{"compound": "trinickel aluminide (Ni₃Al)", "space_group": "Fm-3m, No. 225", "method": "PET-OMat-S (machine-learned potential)", "lowest optical-branch frequency at the BZ center (negative for an imaginary mode) [1/cm]": 185.8}
{"compound": "2H-tungsten diselenide", "method": "PBE+D3(BJ)", "lowest optical-branch frequency at the BZ center (negative for an imaginary mode) [1/cm]": 26.55, "mean high-frequency relative permittivity": 13.08, "mean long-wavelength refractive index": 3.617, "experiment": "refractive index = 4.5 (at 589 nm, only one index listed)"}
{"compound": "B2 nickel monoaluminide", "system": "-1.6% biaxial strain in the (110) plane", "method": "PET-MAD-S 1.6 (machine-learned potential)", "lowest optical-branch frequency at the BZ center (negative for an imaginary mode) [1/cm]": 302.1}
{"compound": "Hg2PBr", "space_group": "R3m", "method": "PET-MAD-S 1.6 (machine-learned potential)", "lowest optical-branch frequency at the BZ center (negative for an imaginary mode) [1/cm]": 17.02}